TASK predicts that C_i near the interface of nitrided SiO2 with polar-face 4H-SiC (0.6 Å into the amorphous SiO2 from interface 2, the C face, (000-1), of 4H-SiC against nitrided SiO2, bonded to 2 C at charge +2, bonded to 1 C + 3 Si at charge -2) (remark: one site in one model; one charge is only metastable; includes a wider rearrangement of the stack; its rebonding leaves an atom further out short of a bond; the defect moves or rebonds away from this site; not converged with the cell's size; its depth differs with its charge; the same calculation in HSE06 missed its lab check) has a trap energy ET − EV for the 0/-1 transition, with EV of 4H-SiC of 4.04 eV. HSE gives V_Si near the Al2O3/4H-SiC(0001) interface (interface 2: Al2O3 on C-face 4H-SiC(000-1), depth in SiC: 1.4 Å, nearest neighbors of site: 4 C) (remark: one site in one model; a metastable level; the defect moves or rebonds away from this site; includes a wider rearrangement of the stack; not converged with the cell's size; this method missed its lab check) a trap energy ET − EV for the +2/+1 transition, with EV of 4H-SiC of 3.01 eV, a +2/+1 transition level below the CBM of 4H-SiC of 0.13 eV, a (+2/+1) charge transition level above the VBM of amorphous Al2O3 of 5.48 eV and a separation between the amorphous Al2O3 conduction-band edge and the +2/+1 trap level, EC − Et of -0.05 eV.